Computed values

Crystal; Space group; Case; Theory; Remark; Result
the aqueous oxidation of the Si-Ge bond of SiH(OH)2-GeH3 (a cluster model of SiGe) by ClO⁻; -; 3 further explicit waters, etchant at 1 mol/L, multistep oxidation; ωB97M-V/C-PCM//B3LYP-D4; this method missed its lab check; "Gibbs free energy of association of the separated reactants into the reactant complex at 25 °C 8.7 kJ mol⁻¹; G(TS1) − G(separated reactants) for Si–O formation at 25 °C 28.5 kJ mol⁻¹; ΔG(separated reactants → intermediate adduct) at 25 °C 22.8 kJ mol⁻¹; ΔG of TS2 relative to the separated reactants (Ge–O formation, Si–Ge and O–Cl cleavage, 25 °C) 34.1 kJ mol⁻¹; ΔG(separated reactants → product complex) at 25 °C -452.5 kJ mol⁻¹"
AlAs (F-43m) with Zn on 3.12% of the Al sites (6.8×10²⁰ cm⁻³); -; periodic array of neutral dopants, at the undoped r2SCAN lattice, no spin-orbit coupling; LAK on r²SCAN geometries; not checked against measurements; "hole Fermi energy Ev − EF of the undoped host at equal hole density in the rigid-band approximation 0.146 eV; rigid-band DOS at EF of the host at the same p-type carrier concentration 6.9e+21 per eV per cm³"
alpha-Al₂O₃; -; H on the O site, off-site H (H_i-vacancy-like), q = -2, spin moment 1 μB per defect, n_def = 1×10²⁰ cm⁻³, T = 300 K, BTE-RTA, carrier scattering not included; PBEsol (partly with r²SCAN force constants) + T-matrix and Boltzmann transport; "the same calculation in r2SCAN missed its lab check on dopants that give free carriers; the defect's scattering is probably a little low; leaves out scattering by the defect's spin or reorientation"; "phonon frequency at 50% cumulative lattice thermal conductivity 4.6 THz; mean free path below which phonons carry 50% of the heat 27 nm"
a-InGaZnO₄ (6.9 OH/nm²); -; "band of the symmetric C-H stretch of CH3 bonded to Si (the lower in wavenumber of 2 such; one mode per cell) at the reacting site after the step O-H* + O-SiMe2(NMe2)* → (O)2SiMe2* + HNMe2 (earlier: SiMe2(NMe2)2 binds at O-H and loses NMe2 as HNMe2), simulation cell of 1.2 nm²"; r²SCAN+rVV10; "one small patch, and a learned potential made the glass; the product may have lower forms"; "mean length of the bonds involved in the stretch 1.098 Å; bond-projected interatomic force constant in Cartesian coordinates 29.3 eV/Å²"
a-InGaZnO (In:Ga:Zn = 4:1:1); -; "O atom (bonded to 4 In; to 3 In without the defect; 3.01 Å from the defect) at an O vacancy holding one H (charge +1; as H on metal; the missing O was bonded to 4 In; nearest metals In at 2.1 Å, In at 2.2 Å, In at 2.3 Å, In at 2.8 Å and In at 3.8 Å)"; r2SCAN; "not checked against measurements; a learned potential made the glass; without the cell's charged background, about 0.2 eV higher per unit of positive charge; with the core hole its sign may differ"; "O 1s binding energy shift without final-state effects, relative to the O average in the defect-free film 0.20 eV; ΔEB(O 1s, initial state) with respect to the same site in the defect-free cell 0.11 eV"
P-4m2 phase of GaAlAs₂ with magnesium substituted for 3.12% of its aluminum atoms (3.4×10²⁰ dopants per cm³); -; ordered alloy, periodic dopants in charge state q = 0, undoped lattice parameters from r2SCAN, w/o SOC; LAK on r²SCAN geometries; not checked against measurements; "energy separation of the Γ valley from the lowest conduction band minimum in the undoped crystal 0.144 eV; doping-induced shift of the Γ valley relative to the conduction band edge -0.004 eV; energy of the conduction valley at 0.94 of the way from Γ to M relative to the band edge in the undoped host 0.248 eV; Δ energy of the conduction valley 0.94 of the way from Γ to M above the CBM, doped vs. undoped 0.006 eV"
H_i point defect near the interface of a-Y₂O₃ on a-SiO₂; -; distance to interface 1 = 3.9 Å, in a-SiO₂, CN(O) = 1 at q = +1, CN(Si) = 1 at q = -1; HSE06; "one site in one model; its depth differs with its charge"; "M_tot (spin) for charge state -1 0.00 μB; nearest-neighbour distance of the H atom (H–Si), q = -1 1.471 Å; IAO atomic charge of H for the defect in charge state -1 -0.20 e"
rutile GeO2; P42/mnm; interstitial B, charge +3, no free-carrier scattering, 1e20 defects/cm³; PBEsol (partly with r²SCAN force constants) + T-matrix and Boltzmann transport; "the same calculation in r2SCAN missed its lab check on dopants that give free carriers; the defect's scattering is probably a little low"; "mean phonon relaxation rate due to defect scattering at 1.5 THz 1.1 ns⁻¹; mean phonon relaxation rate due to defect scattering at 2 THz 3.2 ns⁻¹; mean phonon relaxation rate due to defect scattering at 3 THz 19 ns⁻¹; mean phonon relaxation rate due to defect scattering at 4 THz 90 ns⁻¹; mean phonon relaxation rate due to defect scattering at 6 THz 110 ns⁻¹; mean phonon relaxation rate due to defect scattering at 8 THz 110 ns⁻¹"